compound, space group, system, method, calculated VBM–CBM gap [eV]
tetragonal Ir₈BaP₄, I4/m, "(110) slab, 22.0 Å slab", HSE06, 0.00